Calculated properties

compound & space group & system & theory & remark & result \\
\hline
gallium nitride GaN & - & Au at an interstitial site, charge +2, spin 1/2, about Cs symmetry, nucleus: Ga with 4 N at 1.95 to 1.98 Å, 2.75 Å from the atom with the most spin & r2SCAN on HSE06 geometries & - & spin density integrated over the atom's Voronoi cell -0.001 electrons \\
unpassivated clean InP(110) surface & - & reaction Sb (adatom) + P (top layer) → Sb (top layer) + P (adatom) (an adatom's exchange into the top layer), 1.47 nm² supercell & transition-state theory on HSE06-D3(BJ)//r2SCAN+rVV10 & not checked against measurements & log10 of the rate constant in s⁻¹ at 400 °C 5.3; log10 of the rate constant in s⁻¹ at 550 °C 6.7; log10 of the rate constant in s⁻¹ at 700 °C 7.7 \\
gaseous Al(hfac) & - & name: (hexafluoroacetylacetonato)aluminium & G0W0@ωB97X-D3(BJ)//ωB97X-D3(BJ) & not checked against measurements & negative of the energy of occupied level 2 relative to vacuum, counted from the highest, degenerate levels grouped 10.7 eV; negative of the energy of occupied level 3 relative to vacuum, counted from the highest, degenerate levels grouped 11.8 eV; negative of the energy of occupied level 4 relative to vacuum, counted from the highest, degenerate levels grouped 13.4 eV; negative of the energy of occupied level 5 relative to vacuum, counted from the highest, degenerate levels grouped 14.7 eV; negative of the energy of occupied level 6 relative to vacuum, counted from the highest, degenerate levels grouped 15.5 eV; negative of the energy of occupied level 7 relative to vacuum, counted from the highest, degenerate levels grouped 15.9 eV \\
gaseous GeCl2I & - & name: dichloroiodogermyl radical & G0W0@ωB97X-D3(BJ)//ωB97X-D3(BJ) & not checked against measurements & negative of the energy of occupied level 7 relative to vacuum, counted from the highest, degenerate levels grouped 12.8 eV; negative of the energy of occupied level 8 relative to vacuum, counted from the highest, degenerate levels grouped 13.2 eV; negative of the energy of occupied level 9 relative to vacuum, counted from the highest, degenerate levels grouped 13.6 eV; negative of the energy of occupied level 10 relative to vacuum, counted from the highest, degenerate levels grouped 13.8 eV; negative of the energy of occupied level 11 relative to vacuum, counted from the highest, degenerate levels grouped 14.2 eV; negative of the energy of occupied level 12 relative to vacuum, counted from the highest, degenerate levels grouped 17.2 eV \\
Si(100)-(2×1):H surface (initially one H per dimer atom) with HF added at a coverage of 3.4 nm⁻² & - & recoil ejection of F from the surface, primary knock-on atom F in the topmost position, 1 F–Si bond to the slab, directed along the normal toward vacuum, 1.18 nm² cell, 0 K & r2SCAN molecular dynamics & not checked against measurements & estimated outward kinetic energy of the ejected F3Si after a recoil of 7.345 eV 0.34 eV; estimated outward kinetic energy of the ejected F3Si after a recoil of 8.175 eV 0.72 eV; estimated outward kinetic energy of the ejected F3Si after a recoil of 8.625 eV 0.34 eV; estimated final outward KE of ejected F following a recoil of 9.099 eV 0.12 eV; estimated final outward KE of ejected F following a recoil of 9.73 eV 1.15 eV \\
complex of one nitrogen vacancy and 2 hydrogen atoms near the interface of Al2SiO5 on GaN(0001) & - & interface 1 (Al2SiO5 on Ga-polar GaN(0001)), 1.5 Å into the GaN & HSE06 hybrid DFT & one site in one model; its depth differs with its charge; this method missed its lab check & 69Ga isotropic hyperfine interaction at the main spin-bearing atom, charge state 0 2313.5 MHz \\
reaction chd* → cyclo[CH2CHCHCHCHCH]* + H* on Ru(0001) precovered with 1.3 dmpd per nm² & - & 1.59 nm² cell, chd: 1,3-cyclohexadiene, dmpd: 2,4-dimethylpentadienyl & r2SCAN+rVV10//rev-vdW-DF2 & the same calculation in rev-vdW-DF2 missed its lab check on clean surfaces' barriers & activation barrier relative to the adsorbed reactant 0.18 eV \\
β-phase Si3N4 (0001) surface functionalized with NH2 at 6.0 groups/nm² and NH at 6.0 groups/nm² & - & etch step (*N)2SnF2 + HF(g) + H2O(g) → (*N)SnF3···*NH + H2O(g) (HF adding across the Sn-N back bond, with H2O as the proton's relay; once the site has reacted with 1 HF; Sn in place of the reacting Si atom; the site also has a dative bond to *NH2), cell area 1.50 nm² & transition-state theory on r2SCAN+rVV10 & this method missed its lab check on barriers; a proton is already shared or passed in the adsorbed state & base-10 logarithm of the first-order rate constant in s⁻¹ for reaction of the adsorbed reactant at 25 °C 2.4; base-10 logarithm of the first-order rate constant in s⁻¹ for reaction of the adsorbed reactant at 250 °C 6.2; base-10 logarithm of the first-order rate constant in s⁻¹ for reaction of the adsorbed reactant at 600 °C 8.2 \\
excess Ir atom in non-crystalline Al2SiO5 & - & 0 charge state, average over supercells & r2SCAN meta-GGA & not checked against measurements; a learned potential made the glass & Em (10 Å, from lowest-energy site) 2.27 eV \\
Sn on Ga's site with added H near the interface of amorphous Al2O3 on β-Ga2O3(-201) & - & 0.5 Å from interface 1 on the β-Ga2O3 side & HISS & one site in one model; includes a wider rearrangement of the stack; not checked against measurements & hydrogen binding energy (positive when bound, relative to the free atom) for a charge-conserving reaction at q = 0 3.48 eV; binding energy (positive if bound) relative to a free H atom (Fermi level at the CBM of β-Ga2O3) 3.21 eV \\
Ta-on-W substitutional defect in unsupported monolayer 2H-WSe2 subjected to 2% equibiaxial compression & - & - & HSE06 hybrid DFT & such sites, shapes and spins missed their lab check & spin magnetic moment per supercell, charge state +1 0.0 Bohr magnetons; shortest Ta–Se interatomic distance at charge +1 2.55 angstrom; Bader charge on Ta (q = +1) 1.62 e; spin magnetic moment per supercell, charge state 0 1 Bohr magnetons; shortest Ta–Se interatomic distance at charge 0 2.55 angstrom; Bader charge on Ta (q = 0) 1.62 e \\
cubic gallium aluminum phosphide Ga3AlP4 & No. 215 & Co at an interstitial site, atomically ordered alloy & r2SCAN with HSE06 band edges & a lower state may be missing & ZPL for capture of a valence-band hole (initial charge state 0) 1.52 eV; reorganisation energy λ for hole capture by a centre of charge 0 0.33 eV; emission bandwidth at 300 K for hole capture by a center of charge 0 0.32 eV \\